First-principles data

Compound  Symmetry  Functional  Remark  E_f [eV atom⁻¹]
hexagonal Hf1 S1 Se1  P63mc, no. 186  optB88-vdW  doubtful: it includes the strain energy of another functional's geometry  -1.45